wurtzite AlN (P6₃mc, No. 186), Pd_Al defect, charge -2, spin 1/2, about Cs symmetry, nucleus: N with 4 Al at 1.89 to 1.91 Å, 3.15 Å from the atom with the most spin | PBEsol on HSE06 geometries | isotropic ¹⁴N hyperfine coupling a: 9.03 MHz | axial ¹⁴N hyperfine coupling b (A∥ = a + 2b): 1.35 MHz | quadrupole coupling eQVzz/h of ¹⁴N: -0.10 MHz | net spin on the atom (in its Voronoi cell): 0.030 electrons
β-Si₃N₄ (P6₃/m, No. 176), Agᵢ defect, charge 0, spin 1/2, about C3h symmetry, nucleus: N with 3 Si at 1.75 to 1.77 Å and 1 Ag at 2.53 Å, 2.53 Å from the atom with the most spin, mean of 3 alike | HSE06 | isotropic ¹⁴N hyperfine coupling a: 14.0 MHz | axial ¹⁴N hyperfine coupling b (A∥ = a + 2b): 2.97 MHz | quadrupole coupling eQVzz/h of ¹⁴N: -2.08 MHz | field-gradient asymmetry η: 0.01 | net spin on the atom (in its Voronoi cell): 0.062 electrons | net s spin on the atom (in its PAW sphere): 0.005 electrons
wurtzite GaN (P6₃mc, No. 186), Os_Ga defect, charge +2, spin 1/2, about Cs symmetry, nucleus: N with 1 Os at 1.96 Å and 3 Ga at 2.01 to 2.03 Å, 1.96 Å from the atom with the most spin | PBEsol on HSE06 geometries | isotropic ¹⁴N hyperfine coupling a: 0.28 MHz | axial ¹⁴N hyperfine coupling b (A∥ = a + 2b): 3.39 MHz | quadrupole coupling eQVzz/h of ¹⁴N: 1.39 MHz | net spin on the atom (in its Voronoi cell): 0.063 electrons
h-BN (P63/mmc), Mg on B's site next to interstitial H, at the measured lattice, charge +1, spin 1/2, about C1 symmetry, nucleus: N with 3 B at 1.44 to 1.45 Å, 2.42 Å from the atom with the most spin | HSE06 | isotropic ¹⁴N hyperfine coupling a: 6.23 MHz | axial ¹⁴N hyperfine coupling b (A∥ = a + 2b): 2.40 MHz | quadrupole coupling eQVzz/h of ¹⁴N: 0.29 MHz | field-gradient asymmetry η: 0.78 | net spin on the atom (in its Voronoi cell): 0.040 electrons | net s spin on the atom (in its PAW sphere): 0.003 electrons
sinoite (Si₂N₂O), nearest-neighbor B_Si–N_O pair, charge +1, spin 1/2, about C1 symmetry, nucleus: N with 3 Si at 1.66 to 1.75 Å, 2.99 Å from the atom with the most spin | HSE06 | isotropic ¹⁴N hyperfine coupling a: 1.45 MHz | axial ¹⁴N hyperfine coupling b (A∥ = a + 2b): 0.86 MHz | quadrupole coupling eQVzz/h of ¹⁴N: -2.15 MHz | field-gradient asymmetry η: 0.15 | net spin on the atom (in its Voronoi cell): 0.013 electrons | net s spin on the atom (in its PAW sphere): 0.001 electrons